First-principles data

optB88-vdW//rev-vdW-DF2 gives *(CH$_{3}$)$_{3}$CNH$_{2}$ → *CH$_{3}$C(CH$_{2}$)(CH$_{3}$)NH$_{2}$ + *H on C$_{2}$H$_{5}$*-precovered Ru(0001), 4.9 C$_{2}$H$_{5}$* nm⁻² (surface cell area 1.02 nm²) (remark: the same calculation in rev-vdW-DF2 missed its lab check on clean surfaces' barriers; the layer has a lower arrangement that the search missed; the layer rearranges into a higher form than its reference, and a lower one may exist; the search may have missed a lower arrangement of the layer; any barrier to entering the layer is left out) an apparent activation barrier, referenced to the gas-phase reactant of 0.12 eV.

RPBE//rev-vdW-DF2 predicts that the reaction CH3OH* → CH3O* + H* on Ir(111) precovered with 2.9 CH2CHCH2 per nm² (1.03 nm² cell) (remark: any barrier to entering the layer is left out) has an apparent activation barrier, referenced to the gas-phase reactant of 1.09 eV.

r²SCAN+rVV10//rev-vdW-DF2 gives the elementary step Mo(C$_{6}$H$_{6}$)(CO)$_{3}$* → Mo(C$_{6}$H$_{6}$)(CO)$_{2}$* + CO* on Mo(110) in the presence of 9.1 preadsorbed CO per nm² (surface cell area 1.75 nm²) (remark: the same calculation in rev-vdW-DF2 missed its lab check on clean surfaces' barriers; the barrier may be too high, as the path starts above the reactants' lowest state; any barrier to entering the layer is left out) an apparent activation barrier, referenced to the gas-phase reactant of -3.50 eV.

rev-vdW-DF2 predicts that the reaction MoO2Cl2* → MoOCl2* + O* on Si-terminated Mo3Si(110) precovered with 7.4 Cl per nm² (1.35 nm² cell) (remark: this method missed its lab check on clean surfaces' barriers; the layer rearranges into a higher form than its reference, and a lower one may exist; any barrier to entering the layer is left out) has an apparent activation barrier, referenced to the gas-phase reactant of -0.62 eV.

r²SCAN+rVV10//rev-vdW-DF2 gives the reaction CH3CH(CH3)OH* → CH3CH(CH3)O* + H* on Rh(111) precovered with 6.0 Cl per nm² (1.01 nm² cell) (remark: the same calculation in rev-vdW-DF2 missed its lab check on clean surfaces' barriers; any barrier to entering the layer is left out; the slab's lower magnetic state isn't used) an apparent activation barrier, referenced to the gas-phase reactant of 0.14 eV.

rev-vdW-DF2 predicts that the fragmentation of adsorbed Ti(CH$_{3}$)Cl$_{3}$ into adsorbed Ti(CH$_{2}$)Cl$_{3}$ and one hydrogen adatom on the Si-terminated (111) face of C54 TiSi$_{2}$ precovered with iodine at an areal density of 5.9 atoms/nm² (surface cell area 1.36 nm²) (remark: this method missed its lab check on clean surfaces' barriers; the layer has a lower arrangement that the search missed; the surface itself rearranges) has an apparent activation barrier, referenced to the gas-phase reactant of 1.31 eV.

RPBE//rev-vdW-DF2 predicts that the reaction Ru(C6H6)(chd)* → Ru(chd)* + C6H6* on Al/Ru-terminated RuAl(110) (chd: 1,3-cyclohexadiene) (remark: the path may rise further; only an estimate, as no saddle converged) has an apparent activation barrier, referenced to the gas-phase reactant of 2.21 eV.